Within ωB97X-D3(BJ), gaseous Si(O)HBr⁻ (doublet, anion of: bromohydridooxosilicon) is found to have a Hirshfeld spin population on the H atom of 0.10 and a Hirshfeld spin population on the Br atom of 0.10.

gaseous SiHF2Br⁻ (doublet, anion of: bromodifluorosilane) was studied in ωB97X-D3(BJ), where its Hirshfeld spin population on the H atom equals 0.05, its lowest Hirshfeld spin population on a single F atom equals 0.03, its highest Hirshfeld spin population among the fluorine atoms equals 0.09 and its Hirshfeld spin population on the Br atom equals 0.20.